Task: estimate the r²SCAN+rVV10 result for the WCl5/Si0.5Ge0.5(100) adsorption system, clean p(2×2) substrate with buckled dimers (molecularly adsorbed at 0.82 per nm²) (remark: distant slab atoms move, so it may depend on the cell's size; one random arrangement of the alloy; at best metastable, as a reacted form is lower in r2SCAN+rVV10).
Answer: vacuum energy level shift on adsorption 0.78 eV and magnitude of the net Hirshfeld spin moment on the adsorbate 1.86 μ_B